When the reaction Ru(tmm)(CO)3 → Ru(tmm)(CO)2* + CO (Ru(tmm)(CO)3 = tricarbonyl(trimethylenemethane)ruthenium) on amorphous HfO2 with 6.7 OH per nm² (1.19 nm² cell) is calculated with r2SCAN+rVV10 (remark: one patch of a glass that a learned potential made), the dTS(Ru–O) of the bond formed in the reaction is 2.79 angstrom, the Ru–C separation at the saddle point for the bond that breaks is 2.51 angstrom, the lower bound on ν_imag of the transition state is 138 1/cm and the ΔE_ZPE of the transition state with respect to the isolated reactants is -0.03 eV. We ran r2SCAN+rVV10 on the reaction Ru(tmm)(CO)3 → Ru(tmm)(CO)2* + CO (Ru(tmm)(CO)3 = tricarbonyl(trimethylenemethane)ruthenium) on Cu2O(100) model of the Cu native oxide, with 5.6 bridging OH sites per nm² (1.43 nm² supercell) (remark: the saddle may be that of another motion) and found that its dTS(Ru–O) of the bond formed in the reaction is 2.87 angstrom, its Ru–C separation at the saddle point for the bond that breaks is 3.21 angstrom, its lower bound on ν_imag of the transition state is 31 1/cm and its ΔE_ZPE of the transition state with respect to the isolated reactants is -0.01 eV.